1. H at an interstitial site in amorphous In-Si-Zn oxide (In:Si:Zn = 3:1:2 at. ratio): HSE06 (relaxed in HSE06) (remark: a learned potential made the glass; the activation energy is too high, to judge by measurements on In-Ga-Zn oxides) sample-to-sample standard deviation of the long-range migration barrier out of the deepest site, charge state +1 0.12 eV
2. interstitial H in amorphous Ga-Zn oxide (Ga:Zn = 5:1): HISS (remark: a learned potential made the glass; the activation energy is too high, to judge by measurements) sample-to-sample standard deviation of the long-range migration barrier out of the deepest site, charge state +1 0.28 eV
3. an O vacancy in amorphous In-Ga-Zn oxide (In:Ga:Zn = 3:1:1): HISS (remark: a learned potential made the glass; not checked against measurements) sample-to-sample standard deviation of the long-range migration barrier out of the deepest site, charge state +2 0.28 eV